Computed values

Crystal  Theory  Remark  0 K thermochemical limit for the reaction [eV]
gas-phase ion-pair formation e⁻ + VCl3(NHtBu) → VCl2(NHtBu)⁺ + Cl⁻ + e⁻  B2GP-PLYP-D3(BJ)//ωB97X-D3(BJ)  not checked against measurements; spin-contaminated  7.68
gas-phase ion-pair formation e⁻ + W(CO)5(SMe2) → W(CO)5⁻ + Me2S⁺ + e⁻  ωB97M-V//ωB97X-D3(BJ)  not checked against measurements  8.08